DFT results

DFT (r2SCAN) run on Y2NiPtC [P4/mmm] finished: nearest-neighbour Ni–C distance = 1.80 angstrom, nearest-neighbour Y–C distance = 2.48 angstrom, nearest-neighbour Y–Pt distance = 3.06 angstrom
r²SCAN+rVV10 run on beta-KrF2 finished: nearest-neighbour Kr–F distance = 1.90 angstrom
DFT (r2SCAN) run on orthorhombic RhAsO4 [Cmmm] finished: nearest-neighbour As–O distance = 1.79 angstrom, nearest-neighbour Rh–O distance = 1.99 angstrom
r²SCAN+rVV10 run on LiSrPuCl6 [P-31c] finished: nearest-neighbour Li–Cl distance = 2.57 angstrom, nearest-neighbour Pu–Cl distance = 2.72 angstrom, nearest-neighbour Sr–Cl distance = 2.89 angstrom
DFT (r2SCAN) run on cubic Rb3SeO4F [P-43m] finished: nearest-neighbour Se–O distance = 1.65 angstrom, nearest-neighbour Rb–F distance = 2.88 angstrom
r²SCAN+U+rVV10 run on Rb3K3NiBr8 [R-3m] finished: nearest-neighbour Ni–Br distance = 2.63 angstrom, nearest-neighbour K–Br distance = 3.22 angstrom, nearest-neighbour Rb–Br distance = 3.35 angstrom
DFT (r2SCAN) run on SrAl2(SeO3)4 [P-1] finished: nearest-neighbour Se–O distance = 1.69 angstrom, nearest-neighbour Al–O distance = 1.87 angstrom, nearest-neighbour Sr–O distance = 2.56 angstrom
DFT (r2SCAN) run on rhombohedral Ce2CS [R-3m] finished: nearest-neighbour Ce–C distance = 2.64 angstrom, nearest-neighbour Ce–S distance = 2.92 angstrom
DFT (r2SCAN) run on rhombohedral BiYO3 [R-3] finished: nearest-neighbour Bi–O distance = 2.24 angstrom, nearest-neighbour Y–O distance = 2.24 angstrom
DFT (r2SCAN) run on monoclinic Al4MoW2Ge2 [C2] finished: Al–Al nearest-neighbor distance = 2.60 angstrom, nearest-neighbour Mo–Ge distance = 2.60 angstrom, nearest-neighbour Al–Ge distance = 2.62 angstrom, nearest-neighbour W–Ge distance = 2.62 angstrom
DFT (r2SCAN) run on Fe2Pd8Sb [C2/m] finished: nearest-neighbour Fe–Pd distance = 2.55 angstrom, nearest-neighbour Pd–Sb distance = 2.67 angstrom
DFT (r2SCAN) run on PuCuIn5 [P4/mmm] finished: nearest-neighbour Cu–In distance = 2.77 angstrom, In–In nearest-neighbor distance = 2.96 angstrom, nearest-neighbour Pu–In distance = 3.23 angstrom
r²SCAN+rVV10 run on monoclinic Bi3InLa [P21/m] finished: nearest-neighbour In–Bi distance = 3.08 angstrom, Bi–Bi nearest-neighbor distance = 3.15 angstrom, nearest-neighbour La–Bi distance = 3.38 angstrom
DFT (r2SCAN) run on tetragonal InZnCoLa2 [P4/mmm] finished: nearest-neighbour Co–Zn distance = 2.38 angstrom, nearest-neighbour La–Co distance = 2.59 angstrom, nearest-neighbour La–In distance = 3.52 angstrom
DFT (r2SCAN) run on MoFeIr6 [P4/mmm] finished: Ir–Ir nearest-neighbor distance = 2.70 angstrom, nearest-neighbour Mo–Ir distance = 2.70 angstrom, nearest-neighbour Fe–Ir distance = 2.71 angstrom
DFT (r2SCAN) run on orthorhombic Co2Mn2GeSi [Pmc21] finished: nearest-neighbour Co–Si distance = 2.24 angstrom, nearest-neighbour Co–Ge distance = 2.30 angstrom, nearest-neighbour Mn–Si distance = 2.56 angstrom